First-principles data

Task: estimate the PET-OMAD-S+D3(BJ) (machine-learned potential) result for In4S2Se3Te (Pm).
Answer: mean atomic volume 24.1 A^3/atom